{"formula": "Si", "case": "N(Si)-Pt(Si), trigonal C_3v center, charge q = +1", "xc": "r²SCAN", "average distance between the defect N and its 3 neighbouring Si atoms in a supercell of 64 lattice sites [Å]": 1.914, "net spin magnetic moment [μ_B]": 0}
{"formula": "amorphous TiO2 with 4.1 OH per 100 Å² of surface", "case": "reaction O-H* + MoO2Cl2 → O-MoO2Cl* + HCl at a full inhibitor layer of (dimethylamino)trimethylsilane (bound by SiMe3(NMe2) + H* → SiC3H9* + C2H7N; 3.4 per nm²), less one molecule per cell,, supercell area 1.46 nm², p_gas = 10 Pa", "xc": "transition-state theory on r2SCAN+rVV10", "remark": "not checked against measurements; one patch of a glass that a learned potential made; with estimated vibrations", "Arrhenius Ea of the reaction from the adsorbed state at 400 °C [eV]": 0.54, "log10(ν / s⁻¹) of the reaction out of the adsorbed state at 400 °C": 13.2, "log10 of the surface reaction rate constant relative to the adsorbed state, k in s⁻¹, T = 400 °C": 9.2, "log10(k_rev/s⁻¹) at 400 °C": 9.5, "log10 of the fraction of impinging molecules that react at 400 °C": -3.2}
{"formula": "gas-phase dissociation AlMe2(vinyl)⁺ → AlMe2⁺ + C2H3", "xc": "ωB97M-V//ωB97X-D3(BJ)", "remark": "not checked against measurements", "energy of dissociation at 0 K [eV]": 1.17}
{"formula": "4H-SiC", "case": "C site in a quasi-cubic bilayer of the 4H lattice", "xc": "r²SCAN", "C–Si interatomic distance (4 closest Si neighbours) [Å]": 1.89, "radial force constant kr between C and each of its 4 nearest Si neighbours [eV/Å²]": 10.1}
{"formula": "MgO", "case": "B(Mg)-H(i), q = +2", "xc": "r²SCAN", "remark": "such values missed their lab check", "initial-state EB(defective) − EB(pristine) for O 1s, averaged over 2 atoms 1.7 Å from the defect center [eV]": 2.69, "initial-state O 1s core-level binding energy shift relative to the pristine crystal for an atom 1.9 Å from the defect center [eV]": 2.74, "initial-state O 1s core-level binding energy shift relative to the pristine crystal for an atom 2.0 Å from the defect center [eV]": 2.66, "initial-state EB(defective) − EB(pristine) for O 1s, averaged over 2 atoms 2.3 Å from the defect center [eV]": 0.15, "initial-state O 1s core-level binding energy shift relative to the pristine crystal for an atom 3.6 Å from the defect center [eV]": 0.86}
{"formula": "Al_Ti in a stack of (010)-oriented m-ZrO2 between (001)-oriented TiN electrodes", "case": "interface 1, electrode-side interfacial plane, coordination 5 N + 1 O, 9.2×10^13 cm^-2", "xc": "LAK", "remark": "one site in one model", "Bader partial charge of Al [e]": 2.56}
{"formula": "amorphous In-Ga-Zn oxide (In:Ga:Zn = 1:3:6)", "case": "Zn atom (bonded to 4 O; 3.34 Å from the defect) at interstitial H (charge +1; as a hydroxyl; nearest metals Zn at 2.4 Å, Zn at 2.5 Å, Zn at 2.6 Å, Zn at 2.8 Å and Zn at 2.9 Å)", "xc": "LAK on r2SCAN geometries", "remark": "such values missed their lab check; a learned potential made the glass; includes a lasting rearrangement of the glass", "nuclear quadrupole coupling constant C_Q of ⁶⁷Zn [MHz]": -21.0}
{"formula": "an isolated pair of neutral Re and Bi atoms", "case": "lowest electronic state found, classical scattering by the repulsive part of the potential, Re striking Bi at rest, by laboratory energy", "xc": "scalar-relativistic r2SCAN", "remark": "not checked against measurements", "Sn at 189 eV [eV Å²]": 578, "Sn at 567 eV [eV Å²]": 1130, "Sn at 1891 eV [eV Å²]": 2210, "Sn at 5673 eV [eV Å²]": 3850}
{"formula": "ZrSi2", "sg": "#63", "case": "point defect O(i)", "xc": "r2SCAN + defect scattering theory", "remark": "not checked against measurements", "orientationally averaged specific residual resistivity (dilute limit) [μΩ cm per at.%]": 30.3, "a-axis residual resistivity per atomic percent in the dilute limit [μΩ cm per at.%]": 22.5, "dilute-limit defect resistivity per at.% for current along b [μΩ cm per at.%]": 53.8, "Δρ0,c per at.% in the dilute limit [μΩ cm per at.%]": 14.5}
{"formula": "amorphous InGaZnO4 (cooled at 3 K/ps)", "case": "Ga atom (bonded to 5 O; 4.00 Å from the defect) at interstitial H (charge -1; as a hydroxyl; nearest metals Ga at 2.4 Å, Ga at 2.4 Å, In at 2.6 Å, In at 2.7 Å and In at 2.9 Å)", "xc": "r²SCAN", "remark": "not checked against measurements; a learned potential made the glass; metals trap two of the electrons, and in HSE06 such forms are almost never as stable as charge +1; without the cell's charged background, about 0.2 eV higher per unit of positive charge; with the core hole its sign may differ", "initial-state Ga 1s binding energy relative to the average for gallium in the defect-free film [eV]": 0.00, "Ga 1s binding energy shift in the initial-state approximation, relative to the same atom without the defect [eV]": 0.05}
{"formula": "α-quartz SiO2", "sg": "#154", "case": "point defect V(O), overall spin moment 1 μB when the defect charge is +1, 0 μB when it is 0, metastable arrangement when it is +1", "xc": "HSE", "remark": "one charge is never the lowest (negative U)", "ΔQ in the one-dimensional configuration coordinate diagram (+1/0) [amu^½ Å]": 2.80, "maximum displacement of any atom between the q = +1 and q = 0 geometries [Å]": 0.30}
{"formula": "amorphous ternary oxide containing indium and gallium in a mole ratio of 1 to 1", "case": "In atom (bonded to 7 O; to 6 O without the defect; 3.18 Å from the defect) at interstitial H (charge +1; as a hydroxyl; nearest metals In at 2.7 Å, In at 2.7 Å, In at 2.9 Å, Ga at 2.9 Å and In at 3.0 Å)", "xc": "r²SCAN", "remark": "not checked against measurements; a learned potential made the glass; without the cell's charged background, about 0.2 eV higher per unit of positive charge; with the core hole its sign may differ", "initial-state In 1s binding energy relative to the average for indium in the defect-free film [eV]": 0.28, "In 1s binding energy shift in the initial-state approximation, relative to the same atom without the defect [eV]": 0.14}